CdBeGe2As4 (space group #82); GGA-PBEsol; longitudinal sound velocity vl (polycrystalline): 4.751 km/s; aggregate shear-wave velocity VS: 2.697 km/s; Debye characteristic temperature from elastic data: 317.4 K
Ag2Ba4N (space group #11); r²SCAN; shortest interatomic contact: 2.460 Å
MgSc2CSn (space group P2/m), Ca substituting for Mg, 1 in 6; GGA-PBEsol; substitution energy E_sub: 0.12 eV
PtTe5 (space group #10), (100)-oriented surface, 15.3-Å-thick slab; r2SCAN+SOC (remark: doubtful); DOS within ~0.2 eV of EF: 0.434 states/eV per atom
Mo3VNb (space group #63), (001)-oriented surface, 8.8-Å-thick slab; HSE; E_vac − EF: 4.51 eV
V2S3 (space group #167), (10-11)-oriented surface, 7.0-Å-thick slab; PBEsol+DMFT; largest long-lived d-shell local moment in the paramagnetic state: 1.484 μ_B; max. instantaneous d moment: 2.219 μ_B
NiRhRu4 (space group #156), (11-20)-oriented surface, 5.3-Å-thick slab; r²SCAN (remark: doubtful: the cells may be in different spin or electronic states, so their differences needn't come from the stated change); DOS within ~0.2 eV of EF: 1.189 states/eV per atom
Cu3Sc3SeS5 (space group #157); GGA-PBEsol; volume per atom: 18.0 Å³ per atom